Relaxed structures from a DFT study of the reaction O-BCl2* + H2O → O-BCl(OH)* + HCl (co-reactant's ligand exchange; following O-H* + BCl3 → O-BCl2* + HCl; the grafted B is bonded to two O of the surface) on hydroxylated monoclinic HfO2(-111), with 2.3 terminal OH and 2.3 bridging OH per nm²

They can include metastable forms, forms that only their symmetry keeps from distorting, and reference structures, such as a clean host or a free molecule. Many lattices were held, and may come from another functional. Learned potentials proposed many of the starting structures, and made any amorphous part.

A slab (1 B, 2 Cl, 11 H, 36 Hf and 78 O atoms), relaxed in r2SCAN+rVV10 with the first 45 atoms held:
128
Lattice="11.8704 0 0 -4.9449 11.0328 0 0 0 27.5" pbc="T T F"
H 5.751 0.775 6.004
H 0.148 4.439 6
H 6.411 8.122 6.001
O 6.536 0.742 6.556
O 0.933 4.409 6.553
O 7.196 8.091 6.554
H 7.313 2.317 6.789
H 1.708 5.995 6.787
H -3.897 9.674 6.787
O 7.827 3.063 7.194
O 2.221 6.74 7.193
O -3.384 10.418 7.194
O 10.59 0.437 7.717
O 4.985 4.115 7.717
O -0.62 7.793 7.717
O 4.18 0.523 7.891
O -1.425 4.201 7.891
O 4.84 7.878 7.891
O 1.743 1.992 8.309
Hf 9.5 2.307 8.263
O 8.008 5.67 8.308
Hf 3.895 5.984 8.263
O 2.403 9.348 8.307
Hf -1.71 9.662 8.263
Hf 6.26 0.164 8.485
O 8.253 0.694 8.528
Hf 3.756 2.563 8.468
Hf 0.655 3.841 8.484
O 2.648 4.372 8.528
Hf -1.849 6.241 8.467
Hf 6.92 7.519 8.484
O -2.957 8.05 8.527
Hf 4.416 9.918 8.467
Hf 0.508 0.409 8.787
Hf 6.774 4.087 8.787
Hf 1.168 7.764 8.787
O 5.817 2.116 9.188
O 0.213 5.793 9.187
O 6.478 9.47 9.187
O -0.556 2.245 9.378
O 5.71 5.923 9.378
O 0.104 9.6 9.378
O 8.502 3.201 9.728
O 2.897 6.879 9.728
O -2.708 10.556 9.728
O 3.71 2.772 10.438
O -1.895 6.466 10.428
O 4.356 10.13 10.434
O 6.617 0.165 10.805
O 1.014 3.818 10.791
O 7.278 7.523 10.778
O 0.206 0.302 10.948
O 6.468 3.97 10.944
O 0.862 7.662 10.942
Hf 5.498 1.984 11.291
Hf -0.107 5.652 11.287
Hf 6.15 9.333 11.272
O -1.386 4.087 11.546
Hf 5.994 5.97 11.529
O 4.22 0.417 11.578
Hf -0.283 2.286 11.588
O 4.874 7.764 11.568
Hf 0.387 9.65 11.584
O 9.612 1.671 11.688
Hf 8.521 3.506 11.732
O 4.029 5.347 11.703
O -1.576 9.05 11.725
Hf 2.899 7.165 11.752
Hf -2.692 10.87 11.759
Hf 8.355 0.109 12.004
Hf 2.749 3.789 11.985
Hf -2.831 7.473 11.976
O 8.032 5.5 12.306
O 1.762 1.8 12.368
O 2.406 9.144 12.352
O 1.625 5.626 12.496
O -3.977 9.32 12.504
O 7.235 1.958 12.563
O -1.059 6.635 12.839
O 5.179 10.291 12.836
O 4.54 2.926 12.867
O -0.292 2.585 13.609
O 6.009 6.3 13.552
O 0.395 10.021 13.632
O 8.867 3.57 13.818
O 3.212 7.185 13.905
O -2.366 10.9 13.963
O 2.433 3.698 14.066
O -3.138 7.37 14.07
O 3.046 10.999 14.102
Hf 7.765 5.397 14.434
Hf 1.43 1.722 14.508
Hf 2.128 9.033 14.486
Hf 7.697 2.031 14.738
Hf -3.659 9.333 14.709
Hf 4.515 3.279 14.808
O 6.512 3.839 14.799
O -0.024 5.028 14.817
Hf 1.971 5.591 14.813
Hf -1.074 6.794 14.826
O 6.291 8.732 14.838
Hf 5.131 10.513 14.788
O 0.229 0.093 14.944
O 0.911 7.428 14.944
Hf 4.999 7.132 15.044
O 5.738 1.492 15.142
O 9.708 1.433 15.162
Hf -1.381 3.435 15.193
Hf -0.558 10.98 15.174
O 4.08 5.26 15.424
O -1.491 8.93 15.42
O 3.28 1.764 15.488
O -2.367 5.352 15.519
O 3.918 8.958 15.565
O 0.393 2.685 16.129
O 6.713 6.346 16.091
O 1.14 9.991 16.096
O 8.6 3.033 16.433
H 0.907 3.428 16.541
H 7.263 7.018 16.538
O 1.734 5.003 16.738
O -3.446 8.783 16.686
B -2.091 8.804 16.733
H 8.173 3.787 16.859
H 1.004 9.527 16.929
H 2.52 4.966 17.291
Cl -1.182 7.392 17.622
Cl -1.444 10.584 17.608

A slab (1 B, 1 Cl, 12 H, 36 Hf and 79 O atoms), relaxed in r2SCAN+rVV10 with the first 45 atoms held:
129
Lattice="11.8704 0 0 -4.9449 11.0328 0 0 0 27.5" pbc="T T F"
H 5.751 0.775 6.004
H 0.148 4.439 6
H 6.411 8.122 6.001
O 6.536 0.742 6.556
O 0.933 4.409 6.553
O 7.196 8.091 6.554
H 7.313 2.317 6.789
H 1.708 5.995 6.787
H -3.897 9.674 6.787
O 7.827 3.063 7.194
O 2.221 6.74 7.193
O -3.384 10.418 7.194
O 10.59 0.437 7.717
O 4.985 4.115 7.717
O -0.62 7.793 7.717
O 4.18 0.523 7.891
O -1.425 4.201 7.891
O 4.84 7.878 7.891
O 1.743 1.992 8.309
Hf 9.5 2.307 8.263
O 8.008 5.67 8.308
Hf 3.895 5.984 8.263
O 2.403 9.348 8.307
Hf -1.71 9.662 8.263
Hf 6.26 0.164 8.485
O 8.253 0.694 8.528
Hf 3.756 2.563 8.468
Hf 0.655 3.841 8.484
O 2.648 4.372 8.528
Hf -1.849 6.241 8.467
Hf 6.92 7.519 8.484
O -2.957 8.05 8.527
Hf 4.416 9.918 8.467
Hf 0.508 0.409 8.787
Hf 6.774 4.087 8.787
Hf 1.168 7.764 8.787
O 5.817 2.116 9.188
O 0.213 5.793 9.187
O 6.478 9.47 9.187
O -0.556 2.245 9.378
O 5.71 5.923 9.378
O 0.104 9.6 9.378
O 8.502 3.201 9.728
O 2.897 6.879 9.728
O -2.708 10.556 9.728
O 3.709 2.768 10.437
O -1.898 6.462 10.428
O 4.357 10.127 10.434
O 6.615 0.165 10.81
O 1.014 3.817 10.788
O 7.279 7.525 10.782
O 0.207 0.299 10.949
O 6.468 3.971 10.943
O 0.86 7.663 10.944
Hf 5.498 1.984 11.291
Hf -0.104 5.65 11.282
Hf 6.149 9.333 11.272
O -1.385 4.085 11.548
Hf 5.993 5.969 11.528
O 4.221 0.417 11.587
Hf -0.284 2.284 11.586
O 4.875 7.764 11.572
Hf 0.384 9.651 11.604
O 9.611 1.671 11.686
Hf 8.522 3.505 11.732
O 4.028 5.349 11.698
O -1.581 9.049 11.727
Hf 2.897 7.167 11.75
Hf -2.688 10.872 11.76
Hf 8.354 0.108 12.003
Hf 2.749 3.791 11.979
Hf -2.831 7.469 11.978
O 8.032 5.497 12.307
O 1.76 1.802 12.364
O 2.409 9.144 12.351
O 1.624 5.627 12.494
O -3.978 9.321 12.517
O 7.235 1.961 12.563
O -1.059 6.631 12.83
O 5.183 10.292 12.836
O 4.543 2.937 12.861
O -0.299 2.572 13.608
O 6.008 6.293 13.552
O 0.386 9.997 13.652
O 8.866 3.572 13.822
O 3.206 7.181 13.905
O -2.374 10.91 13.967
O 2.431 3.7 14.057
O -3.141 7.358 14.072
O 3.048 10.998 14.096
Hf 7.768 5.397 14.435
Hf 1.431 1.721 14.505
Hf 2.117 9.031 14.489
Hf 7.689 2.026 14.735
Hf -3.662 9.348 14.692
Hf 4.516 3.281 14.802
O 6.514 3.844 14.806
O -0.022 5.008 14.806
Hf 1.978 5.585 14.812
Hf -1.055 6.766 14.814
O 6.291 8.73 14.834
Hf 5.126 10.508 14.788
O 0.227 0.089 14.961
Hf 4.996 7.131 15.039
O 0.91 7.412 14.965
O 5.73 1.502 15.133
O 9.703 1.428 15.166
Hf -1.385 3.417 15.193
Hf -0.569 10.993 15.235
O 4.074 5.261 15.429
O -1.524 8.925 15.394
O 3.271 1.784 15.474
O -2.363 5.341 15.547
O 3.919 8.956 15.564
O 0.387 2.678 16.132
O 6.71 6.352 16.094
O 1.173 10.003 16.078
O 8.585 3.019 16.438
H 0.905 3.421 16.538
H 7.245 7.064 16.498
B -2.142 8.505 16.596
O 1.724 4.99 16.737
O -3.462 8.695 16.686
H 8.14 3.773 16.843
H 1.097 9.708 16.991
O -1.382 7.466 17.154
H 2.512 4.942 17.287
Cl -1.232 10.77 17.638
H -1.866 6.917 17.78

A slab (1 B, 1 Cl, 12 H, 36 Hf and 79 O atoms), relaxed in r2SCAN+rVV10 with the first 45 atoms held:
129
Lattice="11.8704 0 0 -4.9449 11.0328 0 0 0 27.5" pbc="T T F"
H 5.751 0.775 6.004
H 0.148 4.439 6
H 6.411 8.122 6.001
O 6.536 0.742 6.556
O 0.933 4.409 6.553
O 7.196 8.091 6.554
H 7.313 2.317 6.789
H 1.708 5.995 6.787
H -3.897 9.674 6.787
O 7.827 3.063 7.194
O 2.221 6.74 7.193
O -3.384 10.418 7.194
O 10.59 0.437 7.717
O 4.985 4.115 7.717
O -0.62 7.793 7.717
O 4.18 0.523 7.891
O -1.425 4.201 7.891
O 4.84 7.878 7.891
O 1.743 1.992 8.309
Hf 9.5 2.307 8.263
O 8.008 5.67 8.308
Hf 3.895 5.984 8.263
O 2.403 9.348 8.307
Hf -1.71 9.662 8.263
Hf 6.26 0.164 8.485
O 8.253 0.694 8.528
Hf 3.756 2.563 8.468
Hf 0.655 3.841 8.484
O 2.648 4.372 8.528
Hf -1.849 6.241 8.467
Hf 6.92 7.519 8.484
O -2.957 8.05 8.527
Hf 4.416 9.918 8.467
Hf 0.508 0.409 8.787
Hf 6.774 4.087 8.787
Hf 1.168 7.764 8.787
O 5.817 2.116 9.188
O 0.213 5.793 9.187
O 6.478 9.47 9.187
O -0.556 2.245 9.378
O 5.71 5.923 9.378
O 0.104 9.6 9.378
O 8.502 3.201 9.728
O 2.897 6.879 9.728
O -2.708 10.556 9.728
O 3.708 2.778 10.439
O -1.895 6.464 10.425
O 4.359 10.133 10.432
O 6.615 0.169 10.808
O 1.018 3.815 10.79
O 7.28 7.525 10.78
O 6.466 3.971 10.943
O 0.86 7.663 10.946
O 0.209 0.302 10.95
Hf 5.495 1.988 11.291
Hf -0.099 5.646 11.277
Hf 6.149 9.333 11.272
O -1.383 4.082 11.538
Hf 5.992 5.971 11.53
O 4.219 0.417 11.575
Hf -0.282 2.286 11.588
O 4.872 7.765 11.559
Hf 0.387 9.655 11.603
O 9.615 1.672 11.692
Hf 8.522 3.506 11.73
O 4.029 5.35 11.71
O -1.576 9.045 11.736
Hf 2.896 7.168 11.751
Hf -2.686 10.869 11.758
Hf 8.356 0.11 12
Hf 2.748 3.795 11.995
Hf -2.833 7.466 11.972
O 8.032 5.496 12.302
O 2.411 9.15 12.344
O 1.763 1.801 12.367
O 1.624 5.628 12.495
O -3.977 9.32 12.514
O 7.236 1.964 12.562
O -1.07 6.598 12.826
O 5.184 10.289 12.835
O 4.533 2.926 12.866
O 6.024 6.324 13.547
O -0.286 2.592 13.616
O 0.398 10.025 13.647
O 8.88 3.574 13.819
O 3.217 7.2 13.904
O -2.365 10.908 13.965
O 2.417 3.702 14.086
O -3.135 7.363 14.066
O 3.057 11.006 14.092
Hf 7.767 5.401 14.429
Hf 1.449 1.715 14.496
Hf 2.128 9.043 14.482
Hf 7.695 2.027 14.734
Hf -3.657 9.345 14.691
Hf 4.521 3.277 14.807
O 6.523 3.841 14.783
Hf 2.007 5.618 14.829
Hf -1.056 6.773 14.797
O 6.3 8.735 14.847
Hf 5.134 10.512 14.787
O 0.234 0.091 14.948
O -0.003 5.019 14.895
O 0.895 7.435 14.884
Hf 5.001 7.133 15.048
O 9.711 1.433 15.172
O 5.743 1.501 15.153
Hf -1.385 3.428 15.189
Hf -0.558 10.992 15.236
O 4.107 5.244 15.355
O -1.507 8.917 15.39
O 3.274 1.773 15.482
O -2.366 5.346 15.539
O 3.926 8.966 15.562
O 6.717 6.347 16.093
O 1.177 9.994 16.078
O 0.387 2.641 16.152
O 8.588 3.028 16.437
H 7.252 7.056 16.501
B -2.122 8.513 16.599
H 0.925 3.274 16.654
O -3.445 8.694 16.684
H 8.136 3.78 16.837
O 1.921 5.474 16.819
H 1.125 9.719 16.998
O -1.374 7.463 17.168
H 1.142 5.773 17.297
Cl -1.233 10.738 17.64
H -1.899 6.927 17.775

A slab (1 B, 1 Cl, 12 H, 36 Hf and 79 O atoms), relaxed in r2SCAN+rVV10 with the first 45 atoms held:
129
Lattice="11.8704 0 0 -4.9449 11.0328 0 0 0 27.5" pbc="T T F"
H 5.751 0.775 6.004
H 0.148 4.439 6
H 6.411 8.122 6.001
O 6.536 0.742 6.556
O 0.933 4.409 6.553
O 7.196 8.091 6.554
H 7.313 2.317 6.789
H 1.708 5.995 6.787
H -3.897 9.674 6.787
O 7.827 3.063 7.194
O 2.221 6.74 7.193
O -3.384 10.418 7.194
O 10.59 0.437 7.717
O 4.985 4.115 7.717
O -0.62 7.793 7.717
O 4.18 0.523 7.891
O -1.425 4.201 7.891
O 4.84 7.878 7.891
O 1.743 1.992 8.309
Hf 9.5 2.307 8.263
O 8.008 5.67 8.308
Hf 3.895 5.984 8.263
O 2.403 9.348 8.307
Hf -1.71 9.662 8.263
Hf 6.26 0.164 8.485
O 8.253 0.694 8.528
Hf 3.756 2.563 8.468
Hf 0.655 3.841 8.484
O 2.648 4.372 8.528
Hf -1.849 6.241 8.467
Hf 6.92 7.519 8.484
O -2.957 8.05 8.527
Hf 4.416 9.918 8.467
Hf 0.508 0.409 8.787
Hf 6.774 4.087 8.787
Hf 1.168 7.764 8.787
O 5.817 2.116 9.188
O 0.213 5.793 9.187
O 6.478 9.47 9.187
O -0.556 2.245 9.378
O 5.71 5.923 9.378
O 0.104 9.6 9.378
O 8.502 3.201 9.728
O 2.897 6.879 9.728
O -2.708 10.556 9.728
O 3.699 2.764 10.431
O -1.907 6.444 10.437
O 4.36 10.119 10.434
O 6.606 0.146 10.788
O 1.005 3.827 10.779
O 7.279 7.509 10.795
O 0.21 0.293 10.941
O 6.472 3.979 10.934
O 0.862 7.66 10.944
Hf 5.494 1.98 11.288
Hf -0.116 5.657 11.298
Hf 6.148 9.332 11.286
Hf -0.267 2.277 11.536
Hf 5.997 5.961 11.539
O 4.222 0.416 11.612
O -1.381 4.082 11.607
O 4.883 7.771 11.607
Hf 0.383 9.639 11.588
O 9.626 1.673 11.671
Hf 8.512 3.486 11.748
O 4.02 5.369 11.67
Hf 2.899 7.179 11.749
O -1.593 9.037 11.7
Hf -2.686 10.858 11.751
Hf 8.354 0.117 11.98
Hf 2.755 3.805 11.967
Hf -2.83 7.45 12.005
O 1.775 1.801 12.344
O 8.029 5.465 12.353
O 2.418 9.159 12.356
O 7.231 1.946 12.496
O 1.631 5.634 12.494
O -3.975 9.305 12.516
O 4.556 3.023 12.826
O 5.203 10.34 12.848
O -1.064 6.645 12.857
O -0.278 2.523 13.564
O 5.99 6.237 13.575
O 0.35 9.906 13.622
O 8.799 3.496 13.897
O 3.203 7.199 13.908
O -2.395 10.911 13.953
O 2.429 3.686 14.052
O -3.165 7.315 14.106
O 3.09 11.03 14.075
Hf 1.477 1.704 14.497
Hf 7.741 5.354 14.49
Hf 2.092 9.043 14.498
O 0.001 5.027 14.738
Hf -3.688 9.332 14.696
O 5.595 1.435 14.752
Hf 7.589 1.937 14.801
Hf 4.497 3.261 14.785
Hf 1.995 5.608 14.792
O 6.252 8.767 14.805
Hf 5.118 10.576 14.809
Hf -1.086 6.769 14.869
O 0.217 0.112 14.966
Hf -1.268 3.419 15.038
O 6.513 3.793 14.991
Hf 4.989 7.149 15.036
O 0.901 7.422 14.985
Hf -0.592 10.94 15.169
O -1.529 8.92 15.325
O 9.658 1.56 15.415
O 4.061 5.274 15.414
O 3.269 1.768 15.53
O 9.518 5.23 15.569
O 3.914 9.012 15.552
O 0.422 2.7 16.088
O 6.703 6.4 16.094
O 1.168 10.095 16.051
H 0.938 3.459 16.486
H 7.253 7.112 16.485
H 1.66 10.801 16.541
O -3.473 8.709 16.642
B -2.102 8.651 16.635
O 7.317 1.392 16.738
O 1.7 4.98 16.706
O -1.409 7.477 17.096
H 8.095 1.38 17.302
H 2.469 4.944 17.282
Cl -1.444 10.472 17.585
H -1.91 6.949 17.727

A slab (1 B, 1 Cl, 12 H, 36 Hf and 79 O atoms), relaxed in r2SCAN+rVV10 with the first 45 atoms held:
129
Lattice="11.8704 0 0 -4.9449 11.0328 0 0 0 27.5" pbc="T T F"
H 5.751 0.775 6.004
H 0.148 4.439 6
H 6.411 8.122 6.001
O 6.536 0.742 6.556
O 0.933 4.409 6.553
O 7.196 8.091 6.554
H 7.313 2.317 6.789
H 1.708 5.995 6.787
H -3.897 9.674 6.787
O 7.827 3.063 7.194
O 2.221 6.74 7.193
O -3.384 10.418 7.194
O 10.59 0.437 7.717
O 4.985 4.115 7.717
O -0.62 7.793 7.717
O 4.18 0.523 7.891
O -1.425 4.201 7.891
O 4.84 7.878 7.891
O 1.743 1.992 8.309
Hf 9.5 2.307 8.263
O 8.008 5.67 8.308
Hf 3.895 5.984 8.263
O 2.403 9.348 8.307
Hf -1.71 9.662 8.263
Hf 6.26 0.164 8.485
O 8.253 0.694 8.528
Hf 3.756 2.563 8.468
Hf 0.655 3.841 8.484
O 2.648 4.372 8.528
Hf -1.849 6.241 8.467
Hf 6.92 7.519 8.484
O -2.957 8.05 8.527
Hf 4.416 9.918 8.467
Hf 0.508 0.409 8.787
Hf 6.774 4.087 8.787
Hf 1.168 7.764 8.787
O 5.817 2.116 9.188
O 0.213 5.793 9.187
O 6.478 9.47 9.187
O -0.556 2.245 9.378
O 5.71 5.923 9.378
O 0.104 9.6 9.378
O 8.502 3.201 9.728
O 2.897 6.879 9.728
O -2.708 10.556 9.728
O 3.693 2.773 10.43
O -1.893 6.458 10.445
O 4.37 10.139 10.427
O 6.605 0.16 10.773
O 1.018 3.848 10.795
O 7.289 7.502 10.81
O 0.21 0.295 10.941
O 6.469 3.987 10.941
O 0.858 7.651 10.954
Hf 5.495 1.981 11.274
Hf -0.112 5.659 11.3
Hf 6.155 9.33 11.281
Hf -0.267 2.288 11.531
O 4.879 7.774 11.547
O 4.214 0.41 11.586
O -1.386 4.084 11.555
Hf 5.982 5.972 11.59
Hf 0.382 9.647 11.574
O 9.642 1.686 11.698
O 4.006 5.369 11.685
Hf 2.909 7.2 11.734
O -1.586 9.014 11.729
Hf 8.508 3.501 11.752
Hf -2.687 10.842 11.754
Hf 8.359 0.134 11.959
Hf 2.756 3.802 11.991
Hf -2.838 7.433 12.021
O 1.767 1.787 12.338
O 2.418 9.192 12.312
O 8.017 5.468 12.372
O 7.232 1.959 12.483
O -3.983 9.298 12.524
O 1.637 5.649 12.562
O 4.533 2.981 12.812
O 5.207 10.329 12.835
O -1.081 6.536 12.904
O -0.227 2.661 13.56
O 5.977 6.289 13.618
O 0.363 9.944 13.599
O 3.265 7.278 13.828
O 8.829 3.502 13.896
O -2.401 10.896 13.949
O 8.056 0.032 14.046
O 2.385 3.663 14.082
O -3.164 7.329 14.121
Hf 1.508 1.705 14.471
Hf 7.697 5.382 14.501
Hf 2.118 9.086 14.451
Hf 2.094 5.708 14.738
Hf -3.718 9.309 14.712
O 5.631 1.393 14.754
Hf 7.612 1.948 14.801
Hf 4.513 3.199 14.762
O 0.897 7.472 14.823
Hf 5.128 10.593 14.791
Hf -1.06 6.786 14.898
O 6.222 8.767 14.881
O 0.221 0.122 14.963
Hf -1.253 3.454 15.05
O 6.53 3.77 14.987
O 0.147 5.075 15.131
O 4.11 5.144 15.156
Hf 4.871 7.159 15.193
Hf -0.581 10.917 15.161
O -1.51 8.912 15.34
O 9.688 1.601 15.44
O 3.275 1.717 15.531
O -2.344 5.243 15.539
O 3.898 9.119 15.548
O 0.384 2.58 16.134
O 6.666 6.383 16.136
O 1.173 10.059 16.05
O 3.015 6.75 16.432
H 7.21 7.091 16.536
H 1.672 10.776 16.519
O 7.341 1.348 16.727
H 0.17 1.848 16.725
O -3.457 8.732 16.664
B -2.085 8.672 16.659
H 2.567 7.491 16.857
O -1.402 7.48 17.121
H 8.12 1.329 17.289
Cl -1.411 10.439 17.617
H -1.922 6.954 17.738

A slab (1 B, 1 Cl, 12 H, 36 Hf and 79 O atoms), relaxed in r2SCAN+rVV10 with the first 45 atoms held:
129
Lattice="11.8704 0 0 -4.9449 11.0328 0 0 0 27.5" pbc="T T F"
H 5.751 0.775 6.004
H 0.148 4.439 6
H 6.411 8.122 6.001
O 6.536 0.742 6.556
O 0.933 4.409 6.553
O 7.196 8.091 6.554
H 7.313 2.317 6.789
H 1.708 5.995 6.787
H -3.897 9.674 6.787
O 7.827 3.063 7.194
O 2.221 6.74 7.193
O -3.384 10.418 7.194
O 10.59 0.437 7.717
O 4.985 4.115 7.717
O -0.62 7.793 7.717
O 4.18 0.523 7.891
O -1.425 4.201 7.891
O 4.84 7.878 7.891
O 1.743 1.992 8.309
Hf 9.5 2.307 8.263
O 8.008 5.67 8.308
Hf 3.895 5.984 8.263
O 2.403 9.348 8.307
Hf -1.71 9.662 8.263
Hf 6.26 0.164 8.485
O 8.253 0.694 8.528
Hf 3.756 2.563 8.468
Hf 0.655 3.841 8.484
O 2.648 4.372 8.528
Hf -1.849 6.241 8.467
Hf 6.92 7.519 8.484
O -2.957 8.05 8.527
Hf 4.416 9.918 8.467
Hf 0.508 0.409 8.787
Hf 6.774 4.087 8.787
Hf 1.168 7.764 8.787
O 5.817 2.116 9.188
O 0.213 5.793 9.187
O 6.478 9.47 9.187
O -0.556 2.245 9.378
O 5.71 5.923 9.378
O 0.104 9.6 9.378
O 8.502 3.201 9.728
O 2.897 6.879 9.728
O -2.708 10.556 9.728
O 3.702 2.762 10.428
O -1.916 6.449 10.443
O 4.354 10.107 10.435
O 6.599 0.134 10.78
O 1.002 3.825 10.776
O 7.291 7.506 10.811
O 0.203 0.283 10.944
O 6.492 3.997 10.947
O 0.865 7.66 10.937
Hf 5.491 1.975 11.287
Hf -0.129 5.662 11.305
Hf 6.158 9.327 11.296
Hf -0.271 2.274 11.527
Hf 6.008 5.974 11.547
O 4.227 0.413 11.636
O -1.383 4.076 11.61
O 4.882 7.774 11.61
Hf 0.372 9.627 11.569
O 9.615 1.672 11.653
O 4.028 5.376 11.672
Hf 2.901 7.182 11.748
O -1.6 9.034 11.653
Hf -2.704 10.843 11.75
Hf 8.513 3.491 11.755
Hf 8.351 0.116 11.968
Hf 2.756 3.809 11.95
Hf -2.8 7.457 12.056
O 1.772 1.802 12.327
O 8.057 5.491 12.42
O 2.38 9.162 12.378
O 7.222 1.935 12.483
O 1.642 5.632 12.486
O -3.983 9.29 12.549
O 4.558 3.034 12.817
O 5.186 10.349 12.842
O -1.05 6.633 12.858
O -0.297 2.475 13.557
O 6.01 6.261 13.583
O 0.244 9.794 13.642
O 8.785 3.439 13.883
O 3.213 7.207 13.905
O -2.396 10.879 13.879
O 2.428 3.67 14.034
O 3.058 11.016 14.073
O -2.983 7.445 14.243
Hf 1.471 1.693 14.473
Hf 7.721 5.336 14.528
Hf 2.069 9.026 14.507
O 5.583 1.456 14.711
O 0.008 4.958 14.704
Hf 7.578 1.922 14.79
Hf 4.484 3.268 14.774
Hf 2.012 5.593 14.767
O 6.227 8.778 14.764
Hf -3.703 9.369 14.801
Hf 5.095 10.564 14.804
O 0.904 7.395 14.923
O 0.199 0.129 14.97
Hf -1.283 3.356 15.043
O 6.51 3.793 14.991
Hf -1.052 6.638 14.951
Hf 4.992 7.166 15.04
Hf -0.612 10.966 15.069
O 9.634 1.528 15.436
O 4.068 5.271 15.381
O 3.26 1.754 15.524
O 9.497 5.127 15.529
O 3.884 9.013 15.566
O 0.43 2.669 16.075
O 6.698 6.407 16.092
O -1.979 9.849 16.144
O 1.06 10.104 16.054
H 0.941 3.437 16.466
H 7.223 7.109 16.545
H 1.577 10.808 16.527
O 7.264 1.372 16.72
O 1.721 4.925 16.658
O -3.87 8.739 16.779
B -2.746 9.368 17.223
H 8.02 1.362 17.314
H 2.448 4.929 17.286
Cl -0.99 7.174 17.317
O -2.438 9.759 18.483
H -3.04 9.383 19.131
